DFT results

Compound	Space group	Case	Theory	Result
MoSe2	-	ultrathin sheet	PET-OMAD-S (machine-learned potential)	min. optical phonon freq. at Γ (imag. as negative) 162.1 cm⁻¹
wurtzite CdO	P63mc	+3% biaxial strain in the (11-20) plane, other dimensions held	DFT-PBE	min. optical phonon freq. at Γ (imag. as negative) 51.93 cm⁻¹
cubic Ca3CTe	Pm-3m	-2.25% strain applied along the [001] axis	RPBE	min. optical phonon freq. at Γ (imag. as negative) 62.73 cm⁻¹
orthorhombic TiMo	Cmmm	+3% strain applied along the [001] axis	DFT (LDA)	min. optical phonon freq. at Γ (imag. as negative) 178.8 cm⁻¹
monoclinic MgCd2ZnS4	Pm	(001) biaxial strain, ε = +2.4%	DFT-PBEsol	min. optical phonon freq. at Γ (imag. as negative) 46.91 cm⁻¹; relative permittivity εr (electronic contribution, averaged over directions) 5.615; polarization-averaged long-wavelength refractive index 2.369
tetragonal Fe3Ni5Zn2	P4/mmm	-	MACE-MPA-0 (machine-learned potential)	min. optical phonon freq. at Γ (imag. as negative) 65.03 cm⁻¹
trigonal MgCd2O3	P-3m1	(0001) biaxial strain, ε = -2%	MACE-MPA-0 (machine-learned potential)	min. optical phonon freq. at Γ (imag. as negative) 90.57 cm⁻¹
tetragonal PbSnSTe	P4/mmm	-	revTPSS	min. optical phonon freq. at Γ (imag. as negative) -116.6 cm⁻¹
hexagonal SnGe	P6_3mc	+2.4% strain along [0001], no Poisson relaxation	DFT-PBEsol	min. optical phonon freq. at Γ (imag. as negative) 39.71 cm⁻¹
A15 V3As	Pm-3n	+1% biaxial strain in the (110) plane	DFT-PBE	min. optical phonon freq. at Γ (imag. as negative) 140.8 cm⁻¹
cubic K4SnS4	P-43m	-	DFT (LDA)	min. optical phonon freq. at Γ (imag. as negative) 44.88 cm⁻¹
rhombohedral HgZn4S5	R3m	-	DFT-PBEsol	min. optical phonon freq. at Γ (imag. as negative) 27.50 cm⁻¹
rhombohedral GaAl4P4As	R3m	at p = 8 GPa	DFT-r2SCAN	min. optical phonon freq. at Γ (imag. as negative) 57.30 cm⁻¹; relative permittivity εr (electronic contribution, averaged over directions) 7.782; polarization-averaged long-wavelength refractive index 2.790; signed birefringence (nε − nω) -0.004
K2AuAs	Cmcm	-	DFT-PBEsol	min. optical phonon freq. at Γ (imag. as negative) 43.64 cm⁻¹
cubic Ca2SnZrO6	Fm-3m	-	DFT-PBEsol	min. optical phonon freq. at Γ (imag. as negative) -229.8 cm⁻¹
rhombohedral MgCdSSe	R3m	+2.4% strain applied along the [0001] axis	PET-OMat-S (machine-learned potential)	min. optical phonon freq. at Γ (imag. as negative) 49.18 cm⁻¹
trigonal MgCdZnSe3	P3m1	-	MACE-MPA-0 (machine-learned potential)	min. optical phonon freq. at Γ (imag. as negative) 35.40 cm⁻¹
cubic Ba2NbRuO6	Fm-3m	-	SevenNet-l3i5 (machine-learned potential)	min. optical phonon freq. at Γ (imag. as negative) 106.9 cm⁻¹
tetragonal PbSb2Te4	I-4m2	-	SevenNet-0 (machine-learned potential)	min. optical phonon freq. at Γ (imag. as negative) -89.79 cm⁻¹
trigonal Sr2H3I	P-3m1	-2% strain applied along the [1-100] axis	DFT-PBE	min. optical phonon freq. at Γ (imag. as negative) 65.87 cm⁻¹; relative permittivity εr (electronic contribution, averaged over directions) 4.561; polarization-averaged long-wavelength refractive index 2.136
orthorhombic W2MoO9	Cmmm	-	PET-OMat-S (machine-learned potential)	min. optical phonon freq. at Γ (imag. as negative) -323.7 cm⁻¹
fluorite-type CoSi2	Fm-3m	-1.2% biaxial strain in the (001) plane	DFT-r2SCAN	min. optical phonon freq. at Γ (imag. as negative) 327.9 cm⁻¹
trigonal WMoS2Se2	P3m1	(0001) biaxial strain, ε = +4.5%	PBE+D3(BJ)	min. optical phonon freq. at Γ (imag. as negative) 27.52 cm⁻¹
rhombohedral Sc2InGaS6	R3	-	SevenNet-0 (machine-learned potential)	min. optical phonon freq. at Γ (imag. as negative) 74.15 cm⁻¹